First-principles data

Task: estimate the HSE06 hybrid DFT result for the Sr-vacancy pair (Sr_{Zr}–v_{O}) in baddeleyite (ZrO2) (charge +1, spin 1/2, on the O site with 3 Zr at a mean 2.09 Å, about C1 symmetry, nucleus: O with 3 Zr at 2.17 to 2.34 Å and 1 O at 2.24 Å, with the most spin) (remark: this charge is never the stable one).
Answer: smallest-magnitude principal value of the ¹⁷O hyperfine tensor 69.8 MHz, principal component of A(¹⁷O) with the second-largest magnitude 70.2 MHz, ¹⁷O A-tensor eigenvalue of largest magnitude -269 MHz and core-polarisation term of the isotropic ¹⁷O HFCC 97.0 MHz

Q: What does HSE06 hybrid DFT give for Au substituting for Al (Au_{Al}) in alpha-Al2O3 (charge +1, spin 1/2, about C1 symmetry, nucleus: O with 3 Al at 1.86 to 2.00 Å and 1 Au at 1.97 Å, 1.97 Å from the atom with the most spin)?
A: The smallest-magnitude principal value of the ¹⁷O hyperfine tensor is -5.50 MHz, the principal component of A(¹⁷O) with the second-largest magnitude is -5.58 MHz, the ¹⁷O A-tensor eigenvalue of largest magnitude is -20.2 MHz and the core-polarisation term of the isotropic ¹⁷O HFCC is 3.38 MHz.

Q: What does HSE06 hybrid DFT give for the N-Y pair (N_{O}–Y_{La}) in hexagonal La2O3 (charge 0, spin 1/2, on the O site with 6 La at a mean 2.73 Å, about Cs symmetry, nucleus: O with 4 La at 2.36 to 2.45 Å, 5.01 Å from the atom with the most spin, mean of 2 alike)?
A: The smallest-magnitude principal value of the ¹⁷O hyperfine tensor is -1.11 MHz, the principal component of A(¹⁷O) with the second-largest magnitude is -1.13 MHz, the ¹⁷O A-tensor eigenvalue of largest magnitude is -4.51 MHz and the core-polarisation term of the isotropic ¹⁷O HFCC is 0.90 MHz.

Q: What does HSE06 hybrid DFT give for F on O's site next to Mg on Hf's site in monoclinic HfO2 (P21/c) (charge 0, spin 1/2, on the O site with 3 Hf at a mean 2.08 Å, about C1 symmetry, nucleus: O with 3 Hf at 2.03 to 2.16 Å, 2.88 Å from the atom with the most spin) (remark: this charge is never the stable one)?
A: The smallest-magnitude principal value of the ¹⁷O hyperfine tensor is 0.31 MHz, the principal component of A(¹⁷O) with the second-largest magnitude is 0.65 MHz, the ¹⁷O A-tensor eigenvalue of largest magnitude is -15.4 MHz and the core-polarisation term of the isotropic ¹⁷O HFCC is 4.33 MHz.

Q: What does HSE06 hybrid DFT give for Pt on Ti's site in rutile TiO2 (P42/mnm) (charge -1, spin 1/2, about D2h symmetry, nucleus: O with 2 Ti at 1.91 to 1.95 Å and 1 Pt at 2.02 Å, 2.02 Å from the atom with the most spin, mean of 4 alike)?
A: The smallest-magnitude principal value of the ¹⁷O hyperfine tensor is -12.4 MHz, the principal component of A(¹⁷O) with the second-largest magnitude is -13.0 MHz, the ¹⁷O A-tensor eigenvalue of largest magnitude is -15.7 MHz and the core-polarisation term of the isotropic ¹⁷O HFCC is 0.05 MHz.

Task: estimate the HSE06 hybrid DFT result for the Al-Ta pair (Al_{Hf}–Ta_{Hf}) in ordered Hf0.5Zr0.5O2 (Pc) (polar orthorhombic phase, Hf and Zr in alternate (001) planes, charge -1, spin 1/2, about C1 symmetry, nucleus: O with 1 Ta at 2.11 Å, 2 Zr at 2.13 to 2.27 Å and 1 Hf at 2.27 Å, 2.11 Å from the atom with the most spin).
Answer: smallest-magnitude principal value of the ¹⁷O hyperfine tensor 4.50 MHz, principal component of A(¹⁷O) with the second-largest magnitude 5.42 MHz, ¹⁷O A-tensor eigenvalue of largest magnitude -5.48 MHz and core-polarisation term of the isotropic ¹⁷O HFCC 1.19 MHz

Task: estimate the HSE06 hybrid DFT result for Bi substituting for Y (Bi_{Y}) in bixbyite Y2O3 (charge -3, spin 1/2, on the Y site with 6 O at a mean 2.28 Å, about C1 symmetry, nucleus: O with 4 Y at 2.23 to 2.33 Å, 3.49 Å from the atom with the most spin) (remark: this charge is never the stable one).
Answer: smallest-magnitude principal value of the ¹⁷O hyperfine tensor -9.92 MHz, principal component of A(¹⁷O) with the second-largest magnitude -10.2 MHz, ¹⁷O A-tensor eigenvalue of largest magnitude -19.5 MHz and core-polarisation term of the isotropic ¹⁷O HFCC 2.31 MHz

Task: estimate the HSE06 hybrid DFT result for Mn substituting for Hf (Mn_{Hf}) in zircon-type HfSiO4 (charge +1, spin 2, about Cs symmetry, nucleus: O with 1 Si at 1.64 Å, 1 Mn at 1.89 Å and 1 Hf at 2.19 Å, 1.89 Å from the atom with the most spin, mean of 2 alike) (remark: the ground state is unsure).
Answer: smallest-magnitude principal value of the ¹⁷O hyperfine tensor -1.25 MHz, principal component of A(¹⁷O) with the second-largest magnitude -4.41 MHz, ¹⁷O A-tensor eigenvalue of largest magnitude 9.85 MHz and core-polarisation term of the isotropic ¹⁷O HFCC -2.62 MHz

Q: What does HSE06 hybrid DFT give for Al on Si's site next to S on O's site in alpha-quartz SiO2 (P3221) (charge 0, spin 1/2, about C1 symmetry, nucleus: O with 2 Si at 1.61 to 1.62 Å, 3.36 Å from the atom with the most spin)?
A: The smallest-magnitude principal value of the ¹⁷O hyperfine tensor is -3.36 MHz, the principal component of A(¹⁷O) with the second-largest magnitude is -3.39 MHz, the ¹⁷O A-tensor eigenvalue of largest magnitude is -7.79 MHz and the core-polarisation term of the isotropic ¹⁷O HFCC is 0.94 MHz.